{"formula": "diamond cubic Si", "sg": "Fd-3m", "case": "Sb_Si–C_i, charge 0, spin 1/2, about Cs symmetry, nucleus: Sb with 4 Si at 2.57 to 2.67 Å, part of the defect, 3.29 Å from the atom with the most spin", "xc": "r2SCAN on HSE06 geometries", "e²qQ/h for ¹²¹Sb [MHz]": -87.3, "net unpaired spin inside the atomic Voronoi polyhedron [electrons]": 0.029}